[HSE06 on r2SCAN geometries] low-density a-InGaZnO4 model with ρ = 5.53 g·cm⁻³, Ga atom (bonded to 4 O; 2.80 Å from the defect) at interstitial H (charge +1; as a hydroxyl; nearest metals In at 2.6 Å, In at 2.6 Å, In at 2.7 Å, Ga at 2.8 Å and Ga at 2.8 Å) (remark: such values missed their lab check; a learned potential made the glass; includes a lasting rearrangement of the glass): quadrupole coupling C_Q of ⁷¹Ga = -15.5 MHz